Simulation summary

Formula, Space group, Functional, Result
YInAlN3, P3m1, DFT (PBEsol), bulk modulus 191 GPa
WSiC2, R3m, optB88-vdW, density of states within about 0.2 eV of the Fermi level 0.398 states/eV per atom; mean Fermi velocity 3.359 10⁵ m/s